[r2SCAN, against HSE06's band edges] monoclinic Al2InP3 (space group Cc, #9), silver in an interstitial position: defect donor level below the conduction band edge = 0.11 eV, defect acceptor level above the valence band edge = 2.21 eV, trap depth of the deepest defect level, relative to the nearest band edge = 0.11 eV
[r2SCAN, against HSE06's band edges] tetragonal Y3Si6N11 (space group P4bm, #100), zinc in an interstitial position: defect donor level below the conduction band edge = 1.63 eV, trap depth of the deepest defect level, relative to the nearest band edge = 1.63 eV
[r2SCAN+rVV10, against HSE06's band edges] hexagonal CdTe, tin incorporated on the tellurium sublattice: defect donor level below the conduction band edge = 1.15 eV, defect acceptor level above the valence band edge = 0.93 eV, trap depth of the deepest defect level, relative to the nearest band edge = 0.69 eV
[r2SCAN, against HSE06's band edges] monoclinic TaLaO4, vanadium incorporated on the tantalum sublattice: defect donor level below the conduction band edge = 3.72 eV, defect acceptor level above the valence band edge = 2.90 eV, trap depth of the deepest defect level, relative to the nearest band edge = 2.13 eV
[r2SCAN+rVV10, against HSE06's band edges] In3GaSb4 (space group P-43m), interstitial Ni: defect donor level below the conduction band edge = 0.19 eV, trap depth of the deepest defect level, relative to the nearest band edge = 0.19 eV
[r2SCAN+rVV10, against HSE06's band edges] MgCdSe2 (space group P-4m2), P on Se's site: defect donor level below the conduction band edge = 2.21 eV, defect acceptor level above the valence band edge = 0.89 eV, trap depth of the deepest defect level, relative to the nearest band edge = 0.89 eV, peak emission energy Eem of the defect = 1.26 eV, classical capture barrier = 1.13 eV
[r2SCAN, against HSE06's band edges] wolframite TaInO4 (space group P2/c, #13), lithium in an interstitial position: defect donor level below the conduction band edge = 0.39 eV, trap depth of the deepest defect level, relative to the nearest band edge = 0.39 eV
[a hydrogen-like model (on r2SCAN+rVV10's band mass)] SnRhNb half-Heusler, hydrogen in an interstitial position (remark: a hydrogen-like estimate): defect donor level below the conduction band edge = 0.00 eV, trap depth of the deepest defect level, relative to the nearest band edge = 0.00 eV
[r2SCAN, against HSE06's band edges] tetragonal PbS2 (space group I4/mcm, #140), magnesium in an interstitial position: defect donor level below the conduction band edge = 0.48 eV, trap depth of the deepest defect level, relative to the nearest band edge = 0.05 eV
[r2SCAN+rVV10, against HSE06's band edges] cinnabar (HgS) (space group P3221), interstitial N: defect donor level below the conduction band edge = 1.56 eV, defect acceptor level above the valence band edge = 1.37 eV, trap depth of the deepest defect level, relative to the nearest band edge = 0.84 eV
[r2SCAN, against HSE06's band edges] trigonal MgGeTeO6 (space group P-31c, #163), manganese incorporated on the magnesium sublattice: defect donor level below the conduction band edge = 2.61 eV, trap depth of the deepest defect level, relative to the nearest band edge = 2.12 eV
[r2SCAN+rVV10, against HSE06's band edges] realgar (As4S4) (space group P21/c, #14), chlorine in an interstitial position: defect donor level below the conduction band edge = 1.29 eV, defect acceptor level above the valence band edge = 0.96 eV, trap depth of the deepest defect level, relative to the nearest band edge = 0.96 eV
[r2SCAN+rVV10, against HSE06's band edges] rhombohedral Ga4CdSb4S (space group R3m, #160), cadmium interstitial: defect donor level below the conduction band edge = 0.28 eV, trap depth of the deepest defect level, relative to the nearest band edge = 0.28 eV
[r2SCAN, against HSE06's band edges] α-V2Zn2O7, manganese incorporated on the zinc sublattice: defect donor level below the conduction band edge = 1.69 eV, trap depth of the deepest defect level, relative to the nearest band edge = 1.69 eV
[r2SCAN, against HSE06's band edges] Sr4HfO6 (space group R-3c), interstitial P: defect donor level below the conduction band edge = 2.00 eV, defect acceptor level above the valence band edge = 3.36 eV, trap depth of the deepest defect level, relative to the nearest band edge = 2.50 eV
[r2SCAN, against HSE06's band edges] orthorhombic ZrPbO3, iron in an interstitial position: defect donor level below the conduction band edge = 0.68 eV, defect acceptor level above the valence band edge = 3.29 eV, trap depth of the deepest defect level, relative to the nearest band edge = 1.77 eV
[r2SCAN, against HSE06's band edges] triclinic Ta3Bi7O18 (space group P1, #1), hydrogen in an interstitial position: defect donor level below the conduction band edge = 0.80 eV, trap depth of the deepest defect level, relative to the nearest band edge = 0.80 eV, defect acceptor level above the valence band edge = 2.87 eV, H⁺ interstitial formation energy at the top of the valence band (chemical potential from H2 gas) = -1.59 eV
[r2SCAN+rVV10, against HSE06's band edges] rhombohedral ScSb3Te6 (space group R-3m, #166), nickel incorporated on the antimony sublattice: defect donor level below the conduction band edge = 0.92 eV, defect acceptor level above the valence band edge = 0.13 eV, trap depth of the deepest defect level, relative to the nearest band edge = 0.13 eV, peak emission energy Eem of the defect = 0.34 eV, classical capture barrier = 0.06 eV
[r2SCAN+rVV10, against HSE06's band edges] monoclinic Zn2Cd2TeSe3 (space group C2, #5), bismuth incorporated on the tellurium sublattice: defect donor level below the conduction band edge = 1.38 eV, defect acceptor level above the valence band edge = 0.88 eV, trap depth of the deepest defect level, relative to the nearest band edge = 0.88 eV, peak emission energy Eem of the defect = 0.64 eV, classical capture barrier = 0.40 eV
[r2SCAN, against HSE06's band edges] monoclinic Nb7LaO12 (space group P21/c, #14), beryllium in an interstitial position: defect donor level below the conduction band edge = 0.05 eV, trap depth of the deepest defect level, relative to the nearest band edge = 0.06 eV
[r2SCAN, against HSE06's band edges] PdF2-type MgF2, indium incorporated on the magnesium sublattice: defect donor level below the conduction band edge = 2.58 eV, defect acceptor level above the valence band edge = 6.91 eV, trap depth of the deepest defect level, relative to the nearest band edge = 2.58 eV, peak emission energy Eem of the defect = 4.62 eV, classical capture barrier = 2.44 eV
[r2SCAN, against HSE06's band edges] CaGeO3 perovskite (space group Pnma), interstitial O: defect donor level below the conduction band edge = 2.88 eV, defect acceptor level above the valence band edge = 3.75 eV, trap depth of the deepest defect level, relative to the nearest band edge = 1.00 eV
[r2SCAN+rVV10, against HSE06's band edges] monoclinic Ge2SiSe6 (space group C2/c, #15), iron incorporated on the silicon sublattice: defect donor level below the conduction band edge = 1.80 eV, defect acceptor level above the valence band edge = 0.65 eV, trap depth of the deepest defect level, relative to the nearest band edge = 0.65 eV
[r2SCAN, against HSE06's band edges] orthorhombic CdAsP (space group I212121, #24), zinc in an interstitial position: defect donor level below the conduction band edge = 0.20 eV, trap depth of the deepest defect level, relative to the nearest band edge = 0.20 eV
[a hydrogen-like model (on r2SCAN's band mass)] tetragonal SnBe2SiP4 (space group I-4, #82), aluminum in an interstitial position (remark: a hydrogen-like estimate): defect donor level below the conduction band edge = 0.04 eV
[r2SCAN, against HSE06's band edges] orthorhombic TaAlO4 (space group Pbcn, #60), fluorine incorporated on the oxygen sublattice: defect donor level below the conduction band edge = 0.79 eV, trap depth of the deepest defect level, relative to the nearest band edge = 0.79 eV
[r2SCAN, against HSE06's band edges] monoclinic Bi2Ba2O5 (space group P21/c, #14), chlorine in an interstitial position: defect donor level below the conduction band edge = 1.60 eV, defect acceptor level above the valence band edge = 1.48 eV, trap depth of the deepest defect level, relative to the nearest band edge = 1.45 eV
[a hydrogen-like model (on r2SCAN+rVV10's band mass)] cubic Ga4SbAs3 (space group P-43m, #215), aluminum in an interstitial position (remark: a hydrogen-like estimate): defect donor level below the conduction band edge = 0.01 eV
[r2SCAN+rVV10, against HSE06's band edges] wurtzite InP, iodine in an interstitial position: defect donor level below the conduction band edge = 0.18 eV, trap depth of the deepest defect level, relative to the nearest band edge = 0.18 eV
[r2SCAN, against HSE06's band edges] K2NiF4-type Ca2SiO4, beryllium in an interstitial position: defect donor level below the conduction band edge = 1.14 eV, trap depth of the deepest defect level, relative to the nearest band edge = 1.14 eV
[a hydrogen-like model (on r2SCAN+rVV10's band mass)] cubic Ga4Sb3As (space group P-43m, #215), copper in an interstitial position (remark: a hydrogen-like estimate): defect donor level below the conduction band edge = 0.01 eV, trap depth of the deepest defect level, relative to the nearest band edge = 0.01 eV
[r2SCAN+rVV10, against HSE06's band edges] monoclinic SnCdAg2Se2S2 (space group C2, #5), antimony incorporated on the tin sublattice: defect donor level below the conduction band edge = 0.30 eV, defect acceptor level above the valence band edge = 0.99 eV, trap depth of the deepest defect level, relative to the nearest band edge = 0.30 eV, peak emission energy Eem of the defect = 0.42 eV, classical capture barrier = 0.14 eV